Computed values

With transition-state theory on CCSD(T)//PBE0-D3(BJ), we obtain for the gas-phase reaction MgEt2 + NH3 → MgEt(NH2) + C2H6 (remark: not checked against measurements; the barrier from the reactants' complex may be much higher) a log10 of the rate per molecule in s⁻¹ at a co-reactant partial pressure of 100 Pa and 200 °C of 1.8, a log10 of the rate per molecule in s⁻¹ at a co-reactant partial pressure of 100 Pa and 300 °C of 1.9 and a log10 of the rate per molecule in s⁻¹ at a co-reactant partial pressure of 100 Pa and 400 °C of 2.1.
With CCSD(T)//PBE0-D3(BJ), we obtain for the gas-phase reaction Si(allyl)(NMe2)3 → Si(NMe2)3 + allyl (remark: not checked against measurements; the program warned about an electronic state) a BDE_298 of 322.9 kJ/mol.
With harmonic transition-state theory on rev-vdW-DF2, we obtain for H loss from Si$_2$H$_6$* to form SiH$_3$SiH$_2$* and H* on the Si-terminated (111) facet of C54-type TiSi$_2$ already bearing 10.3 Cl adatoms per nm² (1.36 nm² cell) (remark: this method missed its lab check on clean surfaces' barriers; the surface itself rearranges; the layer rearranges into a lower form than its reference; an adsorbed state may be short-lived; it may split as it lands; the layer has a lower arrangement that the search missed; the barrier may be too high, as the path starts above the reactants' lowest state; counts from the reactant's rearranged layer; the top may be too high, as its layer is in a higher form than the reactant's; may include a further rebuilding of the surface) a log10 of the forward rate constant in s⁻¹ at 200 °C of -3.9, a log10 of the forward rate constant in s⁻¹ at 300 °C of -1.2 and a log10 of the forward rate constant in s⁻¹ at 400 °C of 0.7.
Calculations on an O atom (bonded to 2 In and 1 Zn; 3.76 Å from the defect) at interstitial H (charge -1; as a hydroxyl; nearest metals Ga at 2.3 Å, Ga at 2.6 Å, In at 2.9 Å, Ga at 2.9 Å and Zn at 3.0 Å) in a-InGaZnO$_4$ (cooling rate 270 K/ps) with LAK on r2SCAN geometries (remark: such values missed their lab check; a learned potential made the glass; metals trap two of the electrons, and in HSE06 such forms are almost never as stable as charge +1; includes a lasting rearrangement of the glass) yield a ¹⁷O C_Q of 5.15 MHz.